Compound; Case; Method; Remark; Mean Bader charge of H2O bound to no cations (at the face with the higher vacuum level) [e]
unsupported (010) nanosheet comprising 6 cationic layers of m-Hf0.5Zr0.5O2 (P21/c); Hf and Zr in alternate planes, with 4 H2O taken up on each face per 27 Å² cell; r²SCAN+rVV10; "not checked against measurements; some molecules are loosely bound and turn easily; sensitive to the arrangement of H"; 0.00